DFT results

Q: What does HSE give for pyrochlore Lu2Ti2O7 in Fd-3m?
A: The calculated min. direct gap is 4.36 eV and the calculated energy gap including spin-orbit interaction is 4.32 eV.

Q: What does HSE give for Cu5Sc3In2O10 in P-1?
A: The calculated min. direct gap is 3.04 eV and the calculated energy gap including spin-orbit interaction is 2.95 eV.

Q: What does r²SCAN0 give for Ba₃V₆O₁₇(O₂) in P1?
A: The calculated min. direct gap is 4.50 eV, the theoretical density is 4.01 g/cm^3 and the signed distance to the hull of all other phases (positive above) is 45 meV atom⁻¹.

Q: What does HSE give for Cs2AuF in Pnma?
A: The calculated min. direct gap is 3.49 eV.

Q: What does HSE give for Ba₉Ge₄O in I4/m?
A: The calculated min. direct gap is 0.57 eV.

Task: estimate the HSE result for ZnIn2Ge3O10 in Amm2.
Answer: calculated min. direct gap 2.34 eV

Task: estimate the r²SCAN+U result for K₂Li₃MnO₄ in I4₁/acd.
Answer: calculated min. direct gap 1.78 eV

Q: What does HSE give for NaBeP in P6₃/mmc?
A: The calculated min. direct gap is 2.62 eV.